Simulation summary

- ZrCd in P4/nmm, No. 129, (110) surface plane, 4.3 Å thick layer: r²SCAN+rVV10 E<sub>vac</sub> − E<sub>F</sub> 3.78 eV